| Compound | Symmetry | Case | Theory | Remark | Result |
|---|---|---|---|---|---|
| TiSi | Pnma | Iᵢ, competing low-energy geometry, I_Si plus the kicked-out Si in an off-lattice position, I coordination: 7 Ti + 3 Si, d(I–nearest ideal Si site) = 0.24 Å | DFT-r2SCAN | - | partial charge on iodine from Bader analysis -1.02 e; volume of the I atom's Bader basin 23.6 Å3 |
| IrAl | Pm-3m | I trapped at a vacancy of Ir, I next to 8 Al and 6 Ir | DFT-r2SCAN | the real crystal is probably full of vacancies, unlike this ideal one | partial charge on iodine from Bader analysis -0.76 e; volume of the I atom's Bader basin 21.8 Å3 |
| (111)-oriented CoSi₂ with a bare surface ending in the atomic planes Si, Co, Si | - | I atom (bonded to Co and Si of the surface) of reacted TiI4 (split into I3Ti (on Co and Si) and I (on Co and Si)), at a coverage of 0.91/nm² | r2SCAN on r2SCAN+rVV10 geometries | other products may be lower | ground-state Bader charge of I -0.28 e; atoms-in-molecules (AIM) charge on I with the core vacancy present and its charge counted 0.07 e; gain in QTAIM electron population of the adsorbate due to the core hole (exaggerates the charge transfer) 0.73 |
| bare NiSi(010), in the setting Pnma, whose b is the shortest axis | - | I atom (bonded to Si, and to Ni of the surface) of intact adsorbed SiI4, coverage 0.89 per nm² | r2SCAN on r2SCAN+rVV10 geometries | the thin slab distorts; the surface is metastable, as it has a lower form; partly dissociated, with a bond stretched by over 18%; at best metastable, as a reacted form is lower | ground-state Bader charge of I -0.33 e; atoms-in-molecules (AIM) charge on I with the core vacancy present and its charge counted 0.04 e; gain in QTAIM electron population of the adsorbate due to the core hole (exaggerates the charge transfer) 0.73 |